Within DFT (r2SCAN), a Zn atom (bonded to 5 O; 3.91 Å from the defect) at an O vacancy (charge 0; the missing O was bonded to 1 In and 3 Zn; nearest metals Zn at 1.7 Å, Zn at 1.9 Å, In at 2.0 Å, Zn at 2.5 Å and Ga at 3.5 Å) in InGaZnO$_{4}$ in the amorphous state (remark: not checked against measurements; a learned potential made the glass; it may ionize in a larger cell; with the core hole its sign may differ) is found to have an initial-state Zn 1s binding-energy shift (relative to its element's mean in the defect-free film) of -0.11 eV and an initial-state Zn 1s binding-energy shift (relative to the same atom without the defect) of -0.08 eV.